DFT results

| Compound | Space group | Case | Method | Work function φ [eV] |
|---|---|---|---|---|
| RhGe | Pnma | (001) surface, 9.7 Å film | r2SCAN | 4.65 |